DFT results

Crystal & Space group & System & Method & Result \\
\hline
IrNi4 & - & (100) film, about 8 Å thick ({310} on the underlying cubic axes) & PBEsol & density of states within about 0.2 eV of the Fermi level 1.681 states/eV per atom; spin polarisation near the Fermi level -24.46 %; largest spin moment on one atom 0.708 μB \\
Pt$_3$Cu$_4$ & I4/mmm & (100)-oriented surface, film thickness 6.8 Å & HSE06 & density of states within about 0.2 eV of the Fermi level 0.354 states/eV per atom \\
AuIn$_2$SnBi & P3m1 & - & PBEsol & density of states within about 0.2 eV of the Fermi level 0.467 states/eV per atom \\
Y$_2$ScZr$_3$N$_6$ & C2/m & (010)-oriented surface, film thickness 14.7 Å & r2SCAN & density of states within about 0.2 eV of the Fermi level 0.384 states/eV per atom \\
Mg2Zr2Ti & I4/mmm & (110) surface, 6.4 Å film & LDA & density of states within about 0.2 eV of the Fermi level 1.395 states/eV per atom \\
Sr$_2$Pt$_4$Si$_3$ & I$\bar{4}$m2 & (100)-oriented surface, film thickness 6.2 Å & r2SCAN+D3(BJ)-ATM & density of states within about 0.2 eV of the Fermi level 0.587 states/eV per atom \\
Hf$_5$In$_3$ & P4/mmm & (110)-oriented surface, film thickness 6.5 Å & r2SCAN+D3(BJ) & density of states within about 0.2 eV of the Fermi level 1.119 states/eV per atom \\
HfTi$_2$Sb & Cmcm & (110)-oriented surface, film thickness 7.6 Å & PBEsol & density of states within about 0.2 eV of the Fermi level 1.370 states/eV per atom \\
V$_4$W$_3$Cr & P4/mmm & (110)-oriented surface, film thickness 8.5 Å & PBEsol & density of states within about 0.2 eV of the Fermi level 1.000 states/eV per atom \\
LaMn$_6$Sn$_4$Ge$_2$ & P6/mmm & (10$\bar{1}$1)-oriented surface, film thickness 8.1 Å & r2SCAN & density of states within about 0.2 eV of the Fermi level 0.517 states/eV per atom; spin polarisation near the Fermi level -29.04 %; largest spin moment on one atom 4.220 μB \\
Ni7Al3 & C2/m & - & WC & density of states within about 0.2 eV of the Fermi level 0.711 states/eV per atom \\
VPt$_3$Zn$_2$ & P4/mmm & (110)-oriented surface, film thickness 7.8 Å & HSE06 & density of states within about 0.2 eV of the Fermi level 0.439 states/eV per atom \\
Ca$_2$Pd$_3$ & - & (110) slab, around 9 angstroms thick, outermost calcium swapped out for strontium & optPBE-vdW & density of states within about 0.2 eV of the Fermi level 0.434 states/eV per atom \\
PdAuCuSn$_2$ & - & (11$\bar{2}$0) slab, thickness t ≈ 9 Å (ordered-cell indices), Bi substitution at the outermost Sn sites & r2SCAN & density of states within about 0.2 eV of the Fermi level 0.360 states/eV per atom \\
BaPtGa & P4/nmm & - & HSE12s & density of states within about 0.2 eV of the Fermi level 0.484 states/eV per atom \\
Sm-type Li & - & (0001)-oriented surface, film thickness 22.3 Å & TASK & density of states within about 0.2 eV of the Fermi level 0.440 states/eV per atom \\